First-principles data

Q: What does WC give for magnesium oxide?
A: The mean electron effective mass is 0.35 electron masses.

Task: estimate the r²SCAN result for Ge<sub>2</sub>PbSeTe<sub>2</sub> (P3m1, #156).
Answer: mean electron effective mass 0.23 electron masses

Q: What does GGA-PBE give for ordered AlP<sub>0.375</sub>As<sub>0.625</sub> (Cm, #8) (Cm chemical order, 46% hetero-pairs) (remark: doubtful)?
A: The mean electron effective mass is 0.33 electron masses.

Task: estimate the LDA result for a sheet of ordered MoSe<sub>0.5</sub>S<sub>1.5</sub> (uniaxially strained by -2.4% along a shortest lattice vector) (remark: doubtful).
Answer: mean electron effective mass 0.65 electron masses